When TiMoNi4 in C2/m, No. 12 is calculated with GGA-PBEsol, the closest atom–atom distance is 2.511 Å.